DFT results

Formula; Space group; Case; Functional; N–O bond length at the defect [Å]
monoclinic hafnium dioxide; -; defect pair of an oxygen vacancy and nitrogen on the oxygen site (V_O–N_O), charge +3, at a 3-fold site of O, C1 symmetry; HSE06 at r²SCAN's lattice; 1.493
β-Ga2O3; C2/m; interstitial N, charge 0, at a 3-fold site of O, C1 symmetry; PBEsol at r²SCAN's lattice; 1.324
bixbyite indium sesquioxide; #206; nitrogen at an interstitial site (N_i), charge +1, C1 symmetry; HSE06 at r²SCAN's lattice; 1.235
alpha-quartz silicon dioxide; #154; nitrogen at an interstitial site (N_i), charge -1, C1 symmetry; RPBE at r²SCAN's lattice; 1.462